First-principles data

LaNaOSe (P4/nmm)
functional: HSE06
calculated smallest direct gap: 3.708 eV

Al4PAs3 (R3m)
functional: DD-r2SCANH
calculated smallest direct gap: 3.173 eV

GaSc2AlN4 (Pmmm)
functional: LDA
calculated smallest direct gap: 0.709 eV

Cd5ZnSSe5 (R3), (0001)-plane biaxial strain: -1%
functional: r2SCAN
calculated smallest direct gap: 1.269 eV

thortveitite (scandium disilicate), under biaxial strain of +2.4% in the (001) plane, other dimensions fixed
functional: optB88-vdW
calculated smallest direct gap: 4.348 eV

ordered AlP0.2As0.8 (I-4m2)
functional: HSE06
calculated smallest direct gap: 2.296 eV

Be4SeTe3 (P-4m2)
functional: r2SCAN
calculated smallest direct gap: 2.303 eV

tellurium (P3221)
functional: HSE06+D3
calculated smallest direct gap: 1.397 eV
measured: Te (hexagonal, P3121): band gap 0.34 eV